gas-phase reaction SnEt → Sn + Et / a collision-limit estimate on PBE0-D3(BJ) (remark: not checked against measurements; spin-orbit coupling is treated only roughly) / log₁₀ of the upper-bound high-pressure-limit rate coefficient in s⁻¹ at 200 °C -2.9 / log₁₀ of the upper-bound high-pressure-limit rate coefficient in s⁻¹ at 300 °C 0.3 / log₁₀ of the upper-bound high-pressure-limit rate coefficient in s⁻¹ at 400 °C 2.6
the gas-phase reaction InH2(SiH3) → InH2 + SiH3 / a collision-limit estimate on r2SCAN-D4//PBE0-D3(BJ) (remark: not checked against measurements) / log₁₀ of the upper-bound high-pressure-limit rate coefficient in s⁻¹ at 200 °C -10.4 / log₁₀ of the upper-bound high-pressure-limit rate coefficient in s⁻¹ at 300 °C -5.8 / log₁₀ of the upper-bound high-pressure-limit rate coefficient in s⁻¹ at 400 °C -2.5
the gas-phase reaction HfF4(NMe3) → HfF4 + NMe3 / a collision-limit estimate on PBE0-D3(BJ) (remark: not checked against measurements) / log₁₀ of the upper-bound high-pressure-limit rate coefficient in s⁻¹ at 200 °C 6.5 / log₁₀ of the upper-bound high-pressure-limit rate coefficient in s⁻¹ at 300 °C 8.6 / log₁₀ of the upper-bound high-pressure-limit rate coefficient in s⁻¹ at 400 °C 10.0
gas-phase reaction Te(NMe2) → Te + NMe2 / a collision-limit estimate on ωB97M(2)//PBE0-D3(BJ) (remark: not checked against measurements; spin-orbit coupling is treated only roughly) / log₁₀ of the upper-bound high-pressure-limit rate coefficient in s⁻¹ at 200 °C -4.9 / log₁₀ of the upper-bound high-pressure-limit rate coefficient in s⁻¹ at 300 °C -1.1 / log₁₀ of the upper-bound high-pressure-limit rate coefficient in s⁻¹ at 400 °C 1.5
gas-phase reaction Ti(OMe)4(NHMe2) → Ti(OMe)4 + HNMe2 / a collision-limit estimate on r2SCAN-D4//PBE0-D3(BJ) (remark: not checked against measurements) / log₁₀ of the upper-bound high-pressure-limit rate coefficient in s⁻¹ at 200 °C 12.5
gas-phase reaction SiCl3(Me-amd) → SiCl3 + Me-amd, Me-amd: N,N'-dimethylacetamidinato / a collision-limit estimate on PBE0-D3(BJ) (remark: not checked against measurements) / log₁₀ of the upper-bound high-pressure-limit rate coefficient in s⁻¹ at 200 °C -24.6 / log₁₀ of the upper-bound high-pressure-limit rate coefficient in s⁻¹ at 300 °C -16.7 / log₁₀ of the upper-bound high-pressure-limit rate coefficient in s⁻¹ at 400 °C -11.2
gas-phase reaction SbMe2(NHMe) → SbMe2 + NHMe / a collision-limit estimate on PBE0-D3(BJ) (remark: not checked against measurements) / log₁₀ of the upper-bound high-pressure-limit rate coefficient in s⁻¹ at 200 °C -7.1 / log₁₀ of the upper-bound high-pressure-limit rate coefficient in s⁻¹ at 300 °C -2.6 / log₁₀ of the upper-bound high-pressure-limit rate coefficient in s⁻¹ at 400 °C 0.5
the gas-phase reaction GaFCl2 → GaCl2 + F / a collision-limit estimate on ωB97M-V//PBE0-D3(BJ) (remark: not checked against measurements) / log₁₀ of the upper-bound high-pressure-limit rate coefficient in s⁻¹ at 200 °C -38.1 / log₁₀ of the upper-bound high-pressure-limit rate coefficient in s⁻¹ at 300 °C -28.5 / log₁₀ of the upper-bound high-pressure-limit rate coefficient in s⁻¹ at 400 °C -21.7
the gas-phase reaction TaF5(NHMe2) → TaF5 + HNMe2 / a collision-limit estimate on ωB97M-V//PBE0-D3(BJ) (remark: not checked against measurements) / log₁₀ of the upper-bound high-pressure-limit rate coefficient in s⁻¹ at 200 °C 2.2 / log₁₀ of the upper-bound high-pressure-limit rate coefficient in s⁻¹ at 300 °C 5.0 / log₁₀ of the upper-bound high-pressure-limit rate coefficient in s⁻¹ at 400 °C 7.0
gas-phase reaction BMe2Et → BMeEt + Me / a collision-limit estimate on ωB97M-V//PBE0-D3(BJ) (remark: not checked against measurements) / log₁₀ of the upper-bound high-pressure-limit rate coefficient in s⁻¹ at 200 °C -29.6 / log₁₀ of the upper-bound high-pressure-limit rate coefficient in s⁻¹ at 300 °C -21.1 / log₁₀ of the upper-bound high-pressure-limit rate coefficient in s⁻¹ at 400 °C -15.1
gas-phase reaction YF3 → YF2 + F / a collision-limit estimate on r2SCAN-D4//PBE0-D3(BJ) (remark: not checked against measurements) / log₁₀ of the upper-bound high-pressure-limit rate coefficient in s⁻¹ at 200 °C -53.9 / log₁₀ of the upper-bound high-pressure-limit rate coefficient in s⁻¹ at 300 °C -41.5 / log₁₀ of the upper-bound high-pressure-limit rate coefficient in s⁻¹ at 400 °C -32.8
gas-phase reaction MnCp(CO)2(SMe2) → MnCp(CO)2 + Me2S / a collision-limit estimate on PBE0-D3(BJ) (remark: not checked against measurements; a ground state's spin is unsure) / log₁₀ of the upper-bound high-pressure-limit rate coefficient in s⁻¹ at 200 °C 6.5 / log₁₀ of the upper-bound high-pressure-limit rate coefficient in s⁻¹ at 300 °C 8.9 / log₁₀ of the upper-bound high-pressure-limit rate coefficient in s⁻¹ at 400 °C 10.6